First-principles data

compound & system & theory & remark & result \\
\hline
Ge(100)-(2×1), with one H on each dimer atom, after replacing 3.1 H per nm² by Br & removal of one surface atom as GeBr(g), 1.28 nm² cell & RPBE//r2SCAN+rVV10 & not checked against measurements; an upper bound & removal energy (at the easiest site found, with any ligands taken from the surface) 3.68 eV \\
individual Zn atom on the (110) surface of Rh & - & transition-state theory on r2SCAN+rVV10 with PBEsol's prefactor & this method missed its lab check on barriers; the slab's magnetism may be an artefact & rate per path of hopping in the easiest direction (25 °C) 9.4e+06 s⁻¹; rate per path of hopping in the easiest direction (100 °C) 1.1e+08 s⁻¹; rate per path of hopping in the easiest direction (250 °C) 1.9e+09 s⁻¹; rate per path of hopping in the easiest direction (400 °C) 9.1e+09 s⁻¹ \\
W(110) surface with a 1/2 ML (2×1) oxygen overlayer in threefold sites & surface W atom (bonded to O and 10 W, and to O of the adsorbate; 1.0 Å below the adsorbate-free surface's top heavy atom; one of 2 alike) beside the adsorbed product of the step MoO2Cl2 → MoO2Cl* + Cl*, adsorbed at an areal density of 0.88/nm² & r2SCAN ΔSCF on r2SCAN+rVV10 geometries & its lab check passed, but had no case like this; the product may have lower forms & core-level W 4f7/2 binding energy (from the Fermi level, calibrated to one measured line) 31.80 eV; core-level W 4f7/2 binding-energy shift (relative to the substrate's own line) 0.41 eV; initial-state part of the W 4f7/2 shift (relative to the substrate's own line) 0.56 eV; final-state (screening) part of the W 4f7/2 shift (relative to the substrate's own line) -0.15 eV \\
elementary step AlFI* → AlF* + I* on D0₂₃-type ZrAl$_3$(110) with Al termination & - & rev-vdW-DF2 & - & Al-I distance in the transition state (breaking bond) 2.99 Å; magnitude of the transition state's imaginary frequency (rigid slab) 26 cm-1; net Bader charge on the adsorbate in the transition state -0.72 e; zero-point correction to the forward barrier -0.01 eV \\